Computed values

| Formula | System | Functional | Remark | Core-level In 3d binding-energy shift (relative to its element's mean in the defect-free film) [eV] |
|---|---|---|---|---|
| amorphous In-Ga-Zn oxide (In:Ga:Zn = 3:2:1) | In atom (with a share of the trapped electrons; neighbours O at 2.10, 2.20 and 2.21 Å; nearest metal Ga at 2.74 Å; 2.1 Å from the defect) at an O vacancy holding one H (charge -1; as H on metal; the missing O was bonded to 2 In and 2 Ga; nearest metals Ga at 1.6 Å, In at 2.1 Å, Ga at 2.2 Å, In at 2.8 Å and Zn at 3.4 Å) | r²SCAN ΔSCF | not checked against measurements; a learned potential made the glass; it may ionize in a larger cell; metals trap two of the electrons, and in HSE06 such forms are almost never as stable as charge +1; without the cell's charged background, about 0.2 eV higher per unit of positive charge | -0.35 |